DFT results

formula  symmetry  method  result
Cs3NbF8  P63mc  r2SCAN  quadrupole coupling size (Nb) 38.2 MHz; highest NQR line (Nb) 6.36 MHz
Y4Al2O9  #14  r2SCAN  hole mass (along a) 4.7 m_e; hole mass (along b) 20 m_e; hole mass (normal to the ab plane) 24 m_e
Mg3Rh2Ga  #227  r2SCAN  field gradient Vzz (Mg) -2.25 ×10²¹ V/m²; field gradient's asymmetry (Mg) 0.31; quadrupole coupling size (Mg) 10.8 MHz; highest NQR line (Mg) 3.18 MHz; field gradient Vzz (Rh) -4.71 ×10²¹ V/m²; field gradient's asymmetry (Rh) 0.00
Sc4HfIn5  P4/mmm  r2SCAN  permittivity at 633 nm (ε1) 5.0; permittivity at 633 nm (ε2) 17